Calculated properties

r2SCAN+rVV10 gives H2 adsorbed on a full inhibitor layer of methanesulfonic acid (bound by MeSO3H + OH* → CH3SO3* + H2O; 0.7 per nm²) on methylated a-SiO2 (SiOCH model) with 2.8 Si-CH3 and 1.4 OH per nm² (1.45 nm² cell) (remark: one patch of a glass that a learned potential made; the slab may have a lower form) a closest H···Si contact, H of the molecule to Si of the surface of 3.57 angstrom and an adsorbate net charge from Bader analysis of 0.00 e.